Calculated properties

Within finite-field PBEsol, those unreacted O-H bonds that were held in place (4 per cell) around the step O-H* + HfCl4 → O-HfCl3* + HCl on amorphous InGaZnO4 slab bearing 6.9 OH per square nanometer of surface (1.2 nm² cell) (remark: not checked against measurements; one small patch, and a learned potential made the glass; the product may have lower forms; each bond is taken as a local mode) is found to have a summed infrared intensity of their stretches (after the step, field normal to the surface) of 50 km/mol.

Those unreacted O-H bonds that were held in place (5 per cell) around the step O-H* + Ru(EtCp)(dmpd) → O-Ru(dmpd)* + EtCpH (dmpd = 2,4-dimethylpentadienyl) on α-cristobalite SiO2(101) with a single-silanol density of 4.9 nm⁻² (1.6 nm² cell) was studied in finite-field PBEsol (remark: not checked against measurements; the product may have lower forms; each bond is taken as a local mode), where its summed infrared intensity of their stretches (after the step, field normal to the surface) equals 36 km/mol.

Those unreacted N-H bonds that were held in place (8 per cell) around the step O-H* + Hf(NMe2)4 → O-Hf(NMe2)3* + HNMe2 on (0001) surface of β-Si3N4 bearing 6.0 OH and 6.0 NH per square nanometer (1.5 nm² cell) was studied in finite-field PBEsol (remark: not checked against measurements; each bond is taken as a local mode), where its summed infrared intensity of their stretches (before the step, field normal to the surface) equals 105 km/mol.